First-principles data

orthorhombic NbV3O8 (Cmmm) was studied in PBE, where its near-Fermi-level density of states (DOS, window half-width ≈ 0.4 eV) equals 0.430 states/eV per atom, its spin polarisation of the electronic states near the Fermi level equals 87.99 % and its maximum local spin moment equals 1.292 μ_B.

monoclinic ZrTa7C8 (P2/m) (external pressure of 7.5 GPa) was studied in LDA, where its near-Fermi-level density of states (DOS, window half-width ≈ 0.4 eV) equals 0.312 states/eV per atom.

Within optB88-vdW, monoclinic Pd2Se3S (P2_1) (ε_biax = +0.75% in the (001) plane) is found to have a near-Fermi-level density of states (DOS, window half-width ≈ 0.4 eV) of 0.305 states/eV per atom.

Within BLYP, Co5Ag6Au (P3m1) (on the lattice of Co5Ag6Cu) is found to have a near-Fermi-level density of states (DOS, window half-width ≈ 0.4 eV) of 0.774 states/eV per atom, a spin polarisation of the electronic states near the Fermi level of -62.66 % and a maximum local spin moment of 1.761 μ_B.

Within LDA, trigonal In2Al4NSb5 (P3m1) (lattice fixed to that of In2Ga4NSb5) is found to have a near-Fermi-level density of states (DOS, window half-width ≈ 0.4 eV) of 0.155 states/eV per atom.

Within LAK, monoclinic TiTaSi4 (P2_1/m) (ε_biax = +1% in the (001) plane) is found to have a near-Fermi-level density of states (DOS, window half-width ≈ 0.4 eV) of 0.365 states/eV per atom.

Within PBEsol, CrTiCN (Cm) (+1.5% biaxial strain in the (001) plane) is found to have a near-Fermi-level density of states (DOS, window half-width ≈ 0.4 eV) of 0.378 states/eV per atom, a maximum local spin moment of 1.799 μ_B, an E_strained − E_unstrained of 7.274 meV per atom and a mean in-plane normal stress in the tension-positive convention of 8.671 GPa.

TaAl5 (P6322) was studied in RPBE (remark: doubtful), where its near-Fermi-level density of states (DOS, window half-width ≈ 0.4 eV) equals 0.475 states/eV per atom.

cubic ZrNbN2 (Fd-3m) was studied in PBEsol, where its near-Fermi-level density of states (DOS, window half-width ≈ 0.4 eV) equals 0.354 states/eV per atom.

Within PBEsol, HfZr2N3 (C2/m) (+2.25% shear strain between [100] and [010]) is found to have a near-Fermi-level density of states (DOS, window half-width ≈ 0.4 eV) of 0.314 states/eV per atom, an E_strained − E_unstrained of 3.150 meV per atom and a τ of 3.747 GPa.

Within revPBE, trigonal Ta2Nb5VN8 (P3m1) (external pressure of 12 GPa) is found to have a near-Fermi-level density of states (DOS, window half-width ≈ 0.4 eV) of 0.367 states/eV per atom.

Within r2SCAN, Cu3Au-type MnZn3 (FM ordering) is found to have a near-Fermi-level density of states (DOS, window half-width ≈ 0.4 eV) of 0.454 states/eV per atom, a spin polarisation of the electronic states near the Fermi level of -40.13 % and a maximum local spin moment of 3.467 μ_B. In experiments on MnZn3 (α), the ordered moment is 2.5 μB (for Mn, neutron diffraction).

Within PBE, Fe (I4/mmm) (+2.25% shear strain between [110] and [001]) is found to have a near-Fermi-level density of states (DOS, window half-width ≈ 0.4 eV) of 1.271 states/eV per atom, a maximum local spin moment of 1.571 μ_B, an E_strained − E_unstrained of 2.880 meV per atom and a τ of 3.716 GPa. Experiment gives unstrained Fe (γ (fcc), Fm-3m) an ordered moment of 0.7 μB (for Fe, approximate, metastable γ-Fe at low temperature).

rhombohedral GaB12C2 (R-3m) was studied in optB86b-vdW (remark: doubtful: the average over energy may be far from the value at the Fermi level itself, and can even change the other way), where its near-Fermi-level density of states (DOS, window half-width ≈ 0.4 eV) equals 0.126 states/eV per atom.

Within PBE+D3(BJ), hexagonal TaNbW2S4Se4 (P-6m2) (ε_biax = +0.8% in the (0001) plane) is found to have a near-Fermi-level density of states (DOS, window half-width ≈ 0.4 eV) of 0.407 states/eV per atom, an E_strained − E_unstrained of 1.769 meV per atom and a mean in-plane normal stress in the tension-positive convention of 1.912 GPa.

Cd3Pr (R-3m) (+2% biaxial strain in the (0001) plane, other dimensions held) was studied in LDA (remark: doubtful), where its near-Fermi-level density of states (DOS, window half-width ≈ 0.4 eV) equals 2.352 states/eV per atom.

Within AM05, cubic Sn (tin) (Pm-3m) is found to have a near-Fermi-level density of states (DOS, window half-width ≈ 0.4 eV) of 0.548 states/eV per atom and a maximum zone-centre vibrational frequency of the computational cell of 118.3 cm^-1.

ReMo3S4Te4 (P3m1) was studied in LDA, where its near-Fermi-level density of states (DOS, window half-width ≈ 0.4 eV) equals 0.279 states/eV per atom.

WNb3S7Se (P3m1) (at 1.5 GPa) was studied in WC (remark: doubtful), where its near-Fermi-level density of states (DOS, window half-width ≈ 0.4 eV) equals 0.534 states/eV per atom.

hexagonal HfCo6Ge6 (P6/mmm) (ε_biax = -1.2% in the (0001) plane) was studied in PBEsol, where its near-Fermi-level density of states (DOS, window half-width ≈ 0.4 eV) equals 0.687 states/eV per atom, its E_strained − E_unstrained equals 4.535 meV per atom and its mean in-plane normal stress in the tension-positive convention equals -4.784 GPa.

Within LDA, inverse spinel ferroferric oxide (uniaxial strain ∥ [001]: +2%) is found to have a near-Fermi-level density of states (DOS, window half-width ≈ 0.4 eV) of 0.535 states/eV per atom, a spin polarisation of the electronic states near the Fermi level of -60.29 % and a maximum local spin moment of 3.419 μ_B. Measurements on unstrained Fe3O4 (Fd-3m) find an ordered moment of 3.7 μB (powder, for Fe, 298 K, B (octahedral) site, room temperature uncertain).

rhombohedral MoRe3S4Te4 (R3m) was studied in PBE, where its near-Fermi-level density of states (DOS, window half-width ≈ 0.4 eV) equals 0.257 states/eV per atom.

tetragonal Ba3RhVO7 (I4mm) was studied in PBEsol, where its near-Fermi-level density of states (DOS, window half-width ≈ 0.4 eV) equals 0.394 states/eV per atom, its spin polarisation of the electronic states near the Fermi level equals -4.67 % and its maximum local spin moment equals 0.169 μ_B.

Within PBEsol, monoclinic TiNbAs2Cl2 (P2/m) is found to have a near-Fermi-level density of states (DOS, window half-width ≈ 0.4 eV) of 0.507 states/eV per atom.

Within AM05, Fe13Pt3 (P4/mmm) (on the lattice of Fe13Co3) is found to have a near-Fermi-level density of states (DOS, window half-width ≈ 0.4 eV) of 1.023 states/eV per atom, a spin polarisation of the electronic states near the Fermi level of -17.42 % and a maximum local spin moment of 2.438 μ_B.

trigonal V2WMoS8 (P3m1) was studied in PBE, where its near-Fermi-level density of states (DOS, window half-width ≈ 0.4 eV) equals 0.270 states/eV per atom, its spin polarisation of the electronic states near the Fermi level equals -18.27 % and its maximum local spin moment equals 0.730 μ_B.

FeNbS4 (Pm) was studied in rev-vdW-DF2, where its near-Fermi-level density of states (DOS, window half-width ≈ 0.4 eV) equals 0.492 states/eV per atom.

Within r2SCAN, orthorhombic AuAg12In3 (Pmmm) (uniaxial strain ∥ [010]: -0.8%) is found to have a near-Fermi-level density of states (DOS, window half-width ≈ 0.4 eV) of 0.284 states/eV per atom, an E_strained − E_unstrained of 0.345 meV per atom and an applied uniaxial stress (σ > 0 for tension) of -0.715 GPa.

rhombohedral TaCo3 (R-3m) (external pressure of 10 GPa) was studied in PBEsol, where its near-Fermi-level density of states (DOS, window half-width ≈ 0.4 eV) equals 1.023 states/eV per atom.

hexagonal LiCo6Ge3Si3 (P-6m2) (external pressure of 3 GPa) was studied in PBE (remark: doubtful: the average over energy may be far from the value at the Fermi level itself, and can even change the other way), where its near-Fermi-level density of states (DOS, window half-width ≈ 0.4 eV) equals 0.576 states/eV per atom.

Within PBEsol, orthorhombic Ti2TaRu3 (Cmmm) (+2.25% shear deformation between [001] and [100]) (remark: doubtful) is found to have a near-Fermi-level density of states (DOS, window half-width ≈ 0.4 eV) of 0.578 states/eV per atom.

hexagonal Al3C2Si (P6_3/mmc) (lattice fixed to that of Ti3C2Si) was studied in r2SCAN, where its near-Fermi-level density of states (DOS, window half-width ≈ 0.4 eV) equals 0.350 states/eV per atom.